Computed values

Au2SrZn2 (space group I4/mmm) by HSE06 → density of states within about 0.2 eV of the Fermi level 0.366 states/eV per atom
Al2GaIn3Sb6 (space group Pmm2), Ge_Sb (site 3 of 4), site fraction 1/24 by PET-OMAD-S (machine-learned potential) → substitution energy 0.63 eV
CdFRaSb (space group P4/nmm) by HSE06 → calculated widest gap near the Fermi level 0.720 eV, calculated gap between filled and empty levels 0.720 eV
MoRh4 (space group C2/m) by HSE06 → density of states within about 0.4 eV of the Fermi level 0.806 states/eV per atom